At the DFT (r2SCAN) level, OsTe2 [Pnnm] shows an n-type DOS effective mass of 0.66 m₀, a N_C (300 K) of 1.3e+19 per cm³, an E_CB2 − E_CB1 of 0.44 eV, a hole effective mass of 0.56 m₀, a hole density-of-states effective mass of 0.90 m₀ and a valence-band effective DOS at 300 K of 2.1e+19 per cm³.